Computed values

gaseous Mo(PhEt)(CO)3, name: tricarbonyl(ethylbenzene)molybdenum / ωB97M-V without VV10//ωB97X-D3(BJ) (remark: not checked against measurements) / electronic contribution to the mean static polarizability: 26.3 Å³
gaseous MnO2, name: manganese dioxide / ωB97M-V without VV10//ωB97X-D3(BJ) (remark: not checked against measurements) / electronic contribution to the mean static polarizability: 5.91 Å³
gaseous OsF6, name: osmium hexafluoride / ωB97M-V without VV10//ωB97X-D3(BJ) (remark: not checked against measurements) / electronic contribution to the mean static polarizability: 7.50 Å³
gaseous RuCp(allyl), name: (allyl)(cyclopentadienyl)ruthenium / ωB97M-V without VV10//ωB97X-D3(BJ) (remark: not checked against measurements) / electronic contribution to the mean static polarizability: 18.0 Å³
gaseous RhMeCl2, name: dichloro(methyl)rhodium / ωB97M-V without VV10//ωB97X-D3(BJ) (remark: not checked against measurements; a ground state's spin is unsure) / electronic contribution to the mean static polarizability: 12.5 Å³
gaseous BHI, name: hydridoiodoboron / ωB97M-V without VV10//ωB97X-D3(BJ) (remark: not checked against measurements) / electronic contribution to the mean static polarizability: 7.80 Å³
gaseous Ir(C4H6), name: (butadiene)iridium / ωB97M-V without VV10//ωB97X-D3(BJ) (remark: not checked against measurements) / electronic contribution to the mean static polarizability: 14.4 Å³
gaseous TiCl3, name: titanium trichloride / ωB97M-V without VV10//ωB97X-D3(BJ) (remark: not checked against measurements) / electronic contribution to the mean static polarizability: 11.4 Å³
gaseous B(OEt)3, name: triethoxyborane (TEB) / ωB97M-V without VV10//ωB97X-D3(BJ) (remark: not checked against measurements) / electronic contribution to the mean static polarizability: 15.1 Å³
gaseous WOCl3, name: trichlorooxotungsten / ωB97M-V without VV10//ωB97X-D3(BJ) (remark: not checked against measurements) / electronic contribution to the mean static polarizability: 12.7 Å³
gaseous Mo(OH)4, name: tetrahydroxomolybdenum / ωB97M-V without VV10//ωB97X-D3(BJ) (remark: not checked against measurements) / electronic contribution to the mean static polarizability: 8.71 Å³
gaseous SiMeCl2, name: dichloro(methyl)silicon / ωB97M-V without VV10//ωB97X-D3(BJ) (remark: not checked against measurements) / electronic contribution to the mean static polarizability: 10.4 Å³
gaseous Ti(OEt)2, name: diethoxotitanium / ωB97M-V without VV10//ωB97X-D3(BJ) (remark: not checked against measurements) / electronic contribution to the mean static polarizability: 16.8 Å³
gaseous SnMe3(CH2tBu), name: trimethyl(neopentyl)tin / ωB97M-V without VV10//ωB97X-D3(BJ) (remark: not checked against measurements) / electronic contribution to the mean static polarizability: 21.0 Å³
gaseous FeCl(CO)2, name: dicarbonylchloroiron / ωB97M-V without VV10//ωB97X-D3(BJ) (remark: not checked against measurements; a ground state's spin is unsure) / electronic contribution to the mean static polarizability: 11.7 Å³
gaseous MoBr2(CO)3, name: dibromotricarbonylmolybdenum / ωB97M-V without VV10//ωB97X-D3(BJ) (remark: not checked against measurements; a ground state's spin is unsure) / electronic contribution to the mean static polarizability: 20.1 Å³